Calculated properties

With HSE06, we obtain for vacancy-ordered double perovskite Cs2SnBr6 a computed least direct gap of 2.50 eV.

Calculations on ordered Ba0.5Sr0.5MgS2 (Cm) with HSE06 yield a computed least direct gap of 3.65 eV.